Simulation summary

[PBEsol] Ta2VSi2Ge in No. 65: frequency of the lowest Γ-point optical mode (negative values denote imaginary frequencies) = -97.19 cm-1